First-principles data

Al2 As1 Ga4 P5 [Cm] | GW (G0W0 from PBE) | theoretical smallest valence-to-conduction band gap at the same k-point 2.183 eV